YSc2AlN4(11-20) (space group R3m, No. 160), film thickness 7.9 Å
functional: PBE
calculated Eg (direct): 0.706 eV

bcc Fe (space group Im-3m, No. 229)
functional: PBE
density of states within about 0.2 eV of the Fermi energy: 0.927 states/eV per atom
average vF: 4.240 10⁵ m/s
spin polarization near the Fermi level: 45.34 %
maximum atom-resolved spin moment: 2.130 Bohr magnetons
experiment: ordered moment = 2.18 μB (for Fe, net of 3d and 4s parts, neutron diffraction)